Simulation summary

When an O atom (bonded to 3 In and 1 Zn; 3.63 Å from the defect) at interstitial H (charge -1; as H on metal; nearest metals Zn at 1.6 Å, Ga at 1.9 Å, Zn at 2.7 Å, Zn at 3.0 Å and Zn at 3.6 Å) in amorphous-phase InGaZnO4 is calculated with HSE06 on r2SCAN geometries (remark: such values missed their lab check; a learned potential made the glass; usually not the lowest form at this charge), the ¹⁷O NMR quadrupolar coupling parameter C_Q is 2.11 MHz.